First-principles data

Crystal  Space group  System  Theory  Remark  Result
ordered SnSe0.5S0.5  Cm  -  DFT-PBEsol  -  average distance between S and its 4 nearest neighbours 2.730 Å; average distance between Se and its 4 nearest neighbours 2.824 Å
Cd2SnSSe2  P3m1  -  DFT (LDA)  -  N(E) within ~0.2 eV of EF 0.114 states/eV per atom
ordered HgS0.8Te0.2  P3m1  -  Stillinger-Weber (force field)  -  lowest optical-branch frequency at the BZ center (negative for an imaginary mode) 14.69 cm^-1
LaFCl2  P6_3/mmc  -  CAM-B3LYP  -  calculated Eg 9.09 eV
NiSc2In2  Fmmm  -  r2SCAN+rVV10  doubtful: the k-mesh, or the interpolation on it, may be too coarse  atomic volume 20.0 Å3/atom
MoNbHf4  Cmmm  -  hybrid DFT (HSE06)  -  N(E) within ~0.4 eV of EF 0.764 states/eV per atom; Γ-point frequency of the computational cell's topmost phonon branch 218.6 cm^-1; mixing energy relative to Hf5Mo and Nb5Mo in the Cmmm structure 90.41 meV per atom
RhMn  Pm-3m  (110)-plane biaxial strain: +1.6%  hybrid DFT (HSE06)  -  lowest optical-branch frequency at the BZ center (negative for an imaginary mode) 198.1 cm^-1
CdZn2MgTe4  Pm  -  DFT-PBEsol  doubtful  static relative permittivity 10.8
CdTi4C2P  P-6m2  -  PET-OMat-S (machine-learned potential)  -  elastic tensor component C44 55.94 GPa; Poisson's ratio (Hill) 0.272; vL (polycrystal) 6.498 km s⁻¹; isotropic aggregate VS 3.637 km s⁻¹; θD from elastic constants 501.1 K
CoRhTa2  P4/mmm  -  SOGGA11  -  ΔHf -0.33 eV/atom
VTa5  P4/mmm  +3% strain along the [110] axis, no transverse cell relaxation  DFT (r2SCAN)  -  N(E) within ~0.2 eV of EF 1.440 states/eV per atom; strain energy 12.78 meV per atom; σ (uniaxial, tension positive) 7.507 GPa
Al3Ni5  Im-3m  -  LDA (VWN)  -  calculated Eg 0.00 eV